DFT results

Within r²SCAN, Mn diffusion along the Σ5 (310)[001] symmetric tilt grain boundary in fcc Rh (remark: this method missed its lab check) is found to have a segregation energy referenced to the solute's lowest-energy site in bulk Rh (negative values favor segregation) of -0.15 eV.